Computed values

GGA-PBEsol run on Al2PAs (R3m), +1.2% biaxial strain in the (0001) plane finished: lowest optical phonon frequency at Γ (imaginary shown as negative) = 86.30 cm⁻¹, relative permittivity εr (electronic contribution, averaged over directions) = 8.974
MACE-MPA-0 (machine-learned potential) run on BaZnAsI (Pmm2, #25) finished: lowest optical phonon frequency at Γ (imaginary shown as negative) = -57.23 cm⁻¹